{"compound": "CdAt2", "space_group": "I-42d, tetragonal", "method": "DSH", "calculated band gap Eg [eV]": 3.0}
{"compound": "A15 Ta3Au", "space_group": "Pm-3n, cubic", "system": "-0.5% biaxial strain in the (001) plane", "method": "DFT-PBEsol", "density of states N(E) averaged over approximately EF ± 0.2 eV [states/eV per atom]": 1.461, "strain energy [meV per atom]": 1.207, "mean in-plane stress (negative in compression) [GPa]": -2.357}
{"compound": "B2 CoAl", "space_group": "Pm-3m", "system": "+4.5% shear strain between [001] and [110]", "method": "MEAM (force field)", "strain energy [meV per atom]": 10.37, "tangential stress [GPa]": 6.361}
{"compound": "Ba2ScO3", "space_group": "Immm, orthorhombic", "system": "-0.75% uniaxial strain along [001]", "method": "r²SCAN+SOC", "cell volume per atom [Å^3/atom]": 18}
{"compound": "LaAgMgAl4", "space_group": "P4/mmm", "method": "DFT-PBEsol", "calculated band gap Eg [eV]": 0.0}
{"compound": "SiGe3C6", "space_group": "Cm", "method": "vdW-DF-cx", "remark": "doubtful: it includes the strain energy of another functional's geometry", "mixing enthalpy with respect to C2/m Si2C3 and C2/m Ge2C3 [meV per atom]": 3.464}
{"compound": "BaYSb", "space_group": "P4/nmm, tetragonal", "method": "WC", "E_f [eV per atom]": -0.9}
{"compound": "SrAg4Sb2", "space_group": "R-3m, rhombohedral", "system": "+2% uniaxial strain along [11-20]", "method": "DFT-PBEsol", "calculated band gap Eg [eV]": 0.0}
{"compound": "HfTiNb6", "space_group": "Cmmm, orthorhombic", "method": "MACE-MPA-0 (machine-learned potential)", "isotropic shear modulus μ (Hill approximation) [GPa]": 9.74, "Hill Young's modulus EH [GPa]": 28.52, "Voigt-Reuss-Hill Poisson ratio ν_VRH": 0.464, "polycrystalline P-wave velocity [km/s]": 4.090, "vt (polycrystal) [km/s]": 1.054, "elastic Debye temperature θD [K]": 135.3}
{"compound": "AgGa2AsTe2", "space_group": "I-4m2", "method": "r²SCAN+SOC", "E_f [eV per atom]": -0.3}
{"compound": "Rb2YScS4", "space_group": "P2/m", "method": "SevenNet-0 (machine-learned potential)", "E_f [eV per atom]": -1.8}
{"compound": "SrCaO2", "space_group": "P4/mmm", "system": "at 4 GPa", "method": "DFT (LDA)", "calculated Eg^dir [eV]": 3.154}
{"compound": "Ruddlesden-Popper Ba2ZrO4", "space_group": "I4/mmm", "system": "at 3 GPa", "method": "DFT-PBEsol", "εs": 39}
{"compound": "W2AlC", "space_group": "Cm", "method": "DFT (r2SCAN)", "lattice parameter a [Å]": 5.056, "lattice parameter b [Å]": 2.920, "unit cell dimension c [Å]": 7.265, "volumetric mass density [g/cc]": 12.94, "average nearest-neighbor distance [Å]": 2.299, "average bond length from Al to its 12 closest atoms [Å]": 2.850}
{"compound": "CsNaCdSnS4", "space_group": "I-4, tetragonal", "method": "hybrid DFT (HSE06)", "cell volume per atom [Å^3/atom]": 29}
{"compound": "GeSnS2", "space_group": "Amm2, orthorhombic", "method": "r²SCAN-L", "effective mass of electrons [m_e]": 0.21}
{"compound": "NaBaSF", "space_group": "P4/nmm", "method": "r²SCAN+D3(BJ)-ATM", "remark": "without LO-TO splitting", "highest-frequency Γ mode without LO–TO splitting [1/cm]": 326}
{"compound": "AcScSeO6", "space_group": "P312", "method": "DFT-PBEsol", "calculated Eg^dir [eV]": 2.173}
{"compound": "Ba2CaMgZn2Se6", "space_group": "C2/m, monoclinic", "method": "rev-vdW-DF2", "remark": "doubtful: it includes the strain energy of another functional's geometry", "mixing enthalpy with respect to Cmcm BaCaZnSe3 and Cmcm BaMgZnSe3 [meV per atom]": 0.222}
{"compound": "ScInGa2N4", "space_group": "P2/m, monoclinic", "system": "+2% uniaxial strain along [001]", "method": "rev-vdW-DF2", "calculated band gap Eg [eV]": 0.6}
{"compound": "N4I3BrCl4", "space_group": "P-1", "method": "HSE06+D3(BJ)", "isotropic shear modulus μ (Hill approximation) [GPa]": 3.62, "Hill Young's modulus EH [GPa]": 9.05, "maximum phonon frequency at Γ (simulation cell) [1/cm]": 2464, "mixing enthalpy with respect to P-1 NBrCl and P-1 NICl [meV per atom]": 2.034, "Voigt-Reuss-Hill Poisson ratio ν_VRH": 0.251}
{"compound": "Ti2Ru3P2", "space_group": "R3m, rhombohedral", "method": "hybrid DFT (HSE06)", "min. optical phonon freq. at Γ (imag. as negative) [1/cm]": 156.6}
{"compound": "ZnAlPO", "space_group": "Pca21, orthorhombic", "method": "LDA+U", "calculated band gap Eg [eV]": 1.2}
{"compound": "Pb4S2SeTe", "space_group": "P4mm, tetragonal", "system": "+4.5% uniaxial strain along [100], other dimensions held", "method": "MS-PBEl", "strain energy [meV per atom]": 13.21, "σ (uniaxial, tension positive) [GPa]": 3.050}